Calculated properties

Q: What does optB88-vdW on rev-vdW-DF2 geometries give for an ordered monolayer of the phosphonic acid C6H2F5O3P (R-PO(OH)2 → RPO3H* + ½ H2, R = pentafluorophenyl) on adsorbate-free Cu(111) surface (2.6 molecules per nm², 1 per cell) (remark: not checked against measurements; noisy by about 0.05 eV)?
A: The work function of the uncoated surface is 5.09 eV.

Q: What does optB88-vdW on rev-vdW-DF2 geometries give for an ordered monolayer of the thiol C11H24S (R-SH → RS* + ½ H2, R = undecyl) on adsorbate-free Ru(0001) surface (3.97 molecules per nm², 1 per cell) (remark: not checked against measurements; noisy by about 0.05 eV)?
A: The work function of the uncoated surface is 5.32 eV.